[DFT-LDA] CaWO4 (space group I41/a), Zr substituting for Ca, 25% Zr (remark: doubtful: the moment doesn't fit the electron count, so bands are partly filled on this k-mesh): net μ_spin per cell = 1.021 μ_B, maximum local spin moment = 0.262 μ_B
[mBJ] pyrite-type PtN₂, Mn-for-Pt substitution, dopant: Mn, 25%: net μ_spin per cell = 3 μ_B, maximum local spin moment = 2.828 μ_B
[GGA-PBEsol] Li4NbFe3O12 (space group P2), Co substituting for Fe (site 2 of 3), 1 in 6 (remark: not the ground state): net μ_spin per cell = 17 μ_B, maximum local spin moment = 2.129 μ_B
[r2SCAN+D4] Ga4BAs5 (space group R3m), neutral As vacancy (site 3 of 5), 70-atom cell (remark: doubtful: the moment doesn't fit the electron count, so bands are partly filled on this k-mesh): net μ_spin per cell = 0.778 μ_B, maximum local spin moment = 0.169 μ_B
[rVV10] monoclinic WMo₃Se₆Te₂ (space group Cm, monoclinic), Bi-for-Se substitution (site 1 of 3), site fraction 1/12 (remark: doubtful: the moment doesn't fit the electron count, so bands are partly filled on this k-mesh): net μ_spin per cell = 0.730 μ_B, maximum local spin moment = 0.106 μ_B
[r2SCAN+rVV10] cubic ZnO₂ (space group Pa3̄, cubic), Pd-for-Zn substitution, site fraction 1/16: net μ_spin per cell = 2 μ_B, maximum local spin moment = 1.286 μ_B
[MS1] trigonal In₇GaTe₃Se₅ (space group P3m1, trigonal), neutral Te-on-In antisite defect (site 2 of 7), 48-atom simulation cell: net μ_spin per cell = 1 μ_B, maximum local spin moment = 0.289 μ_B
[r2SCAN+D3(BJ)] monoclinic Ga₅Al₃P₈ (space group Cm, monoclinic), neutral Ga monovacancy (site 1 of 5), 32-atom simulation cell (remark: doubtful: the moment doesn't fit the electron count, so bands are partly filled on this k-mesh): net μ_spin per cell = 1.111 μ_B, maximum local spin moment = 0.377 μ_B
[DD-PBE0] rhombohedral Al₅P₂Sb₃ (space group R3m, rhombohedral), neutral Sb monovacancy (site 1 of 3), 70-atom simulation cell (remark: doubtful): net μ_spin per cell = 1 μ_B
[r²SCAN] rhombohedral In₇P₅Sb₂ (space group R3m, rhombohedral), neutral In monovacancy (site 2 of 7), 42-atom simulation cell (remark: doubtful: the moment doesn't fit the electron count, so bands are partly filled on this k-mesh): net μ_spin per cell = 2.111 μ_B, maximum local spin moment = 0.365 μ_B
[DFT-LDA] MnSb4Se7 (space group C2/m), neutral O interstitial, 36-atom cell (remark: not the ground state; doubtful: the moment doesn't fit the electron count, so bands are partly filled on this k-mesh): net μ_spin per cell = 13.5 μ_B, maximum local spin moment = 4.492 μ_B
[MS1] monoclinic GdO₂ (space group C2/m, monoclinic), S-for-O substitution (4-fold site), site fraction 1/16: net μ_spin per cell = 56 μ_B, maximum local spin moment = 6.826 μ_B
[MGGAC] Sr3V2O8 (space group R-3m), P substituting for O (5-fold site), 1 in 32: net μ_spin per cell = 1.014 μ_B, maximum local spin moment = 0.360 μ_B
[r2SCAN+rVV10] tetragonal Na₂MnSnSe₄ (space group I4̄, tetragonal), neutral Na monovacancy (site 1 of 2), 32-atom simulation cell: net μ_spin per cell = 1 μ_B, maximum local spin moment = 4.443 μ_B
[HSE] LiSr3IrO6 (space group R-3c), Ni substituting for Ir, 1 in 4 (remark: doubtful): net μ_spin per cell = 2.999 μ_B, maximum local spin moment = 1.441 μ_B
[PBEsol+SOC] cuprite Cu₂O, Bi-for-Cu substitution, site fraction 1/16: net μ_spin per cell = 0.003 μ_B, maximum local spin moment = 0.001 μ_B